Calculated properties

| crystal | system | method | remark | result |
|---|---|---|---|---|
| V at the coincidence interface of Rh(111) with Al-terminated α-Al2O3(0001) | substituting for Rh 3.2 Å from the interface plane, one solute atom per 0.75 nm², matched at 3:1 surface cells, rotated by 30°, Al2O3 strained by -2.2% and -2.2% | r²SCAN | not checked against measurements; an idealized interface, with no sites tried inside the Al2O3; the cell's two interfaces act on each other across the thin layer; the host has moments that may be an artifact | solute binding energy relative to a substitutional site in bulk Rh, negative if bound -0.35 eV |
| Co solute at the Rh(111)∥bcc-Ta(110) CSL interface | substituting on the most open Rh site, one solute atom per 0.75 nm², matched at 6:5 surface cells, rotated by 19.5°, Ta strained by -0.4% and -2.4% | r²SCAN | not checked against measurements; an idealized interface, with no sites tried inside the Ta | solute binding energy relative to a substitutional site in bulk Rh, negative if bound 0.29 eV |
| interfacial Ni in the Rh(111)/SiO₂(0001) coincidence interface (crystalline SiO₂, α-quartz structure, O-terminated) | one solute atom per 0.81 nm², matched at 13:4 surface cells, rotated by 13.9°, SiO2 strained by -1.5% and -1.5% | RPBE | not checked against measurements; an idealized interface, with no sites tried inside the SiO2 | ΔE_seg for the most stable segregation site, bulk Rh substitutional reference (negative = attractive) -0.86 eV |
| chromium impurity at the CSL Σ5 (210)[001] symmetric tilt boundary in fcc rhodium | substituting for Rh 1.1 Å from the boundary plane, one solute atom per 0.81 nm² | r²SCAN | this method missed its lab check | solute binding energy relative to a substitutional site in bulk Rh, negative if bound -0.09 eV |
| Rh(111)/Si-terminated 3C-SiC(111) coincidence interface containing Ni | one solute atom per 0.75 nm², matched at 4:3 surface cells, rotated by 30°, SiC strained by 0.7% and 0.7% | RPBE | not checked against measurements; an idealized interface, with no sites tried inside the SiC | ΔE_seg for the most stable segregation site, bulk Rh substitutional reference (negative = attractive) -0.08 eV |
| Ni at the coincidence interface of Rh(111) with Ta-terminated WC-type TaN(0001) | substituting on the most open Rh site, one solute atom per 1.00 nm², matched at 16:13 surface cells, rotated by 13.9°, TaN strained by 1.5% and 1.5% | r²SCAN | not checked against measurements; an idealized interface, with no sites tried inside the TaN | solute binding energy relative to a substitutional site in bulk Rh, negative if bound 0.02 eV |